When Al16Pd7Ti6 (Fm-3m) is calculated with r2SCAN, the maximum phonon wavenumber is 408 cm^-1, the first moment of the normalized phonon density of states is 231 cm^-1, the Debye temperature θ_D from the average phonon frequency is 443 K, the width of the largest phonon bandgap is 0 cm^-1, the zero-point energy correction is 42.9 meV atom⁻¹ and the c_v at 298 K is 0.440 J/g·K.